Calculated properties

Compound & Symmetry & Case & Theory & net magnetic moment μ [μB per atom] \\
\hline
Mn2Rh6B & Fm-3m & (111) surface, 4.5 Å film & r2SCAN & 1.1 \\